{"compound": "Ca₃MgB₁₆", "space_group": "Pm", "method": "vdW-DF2", "ΔE_mix vs. Pnma MgB₄ and Pnma CaB₄ [meV/atom]": 15.01}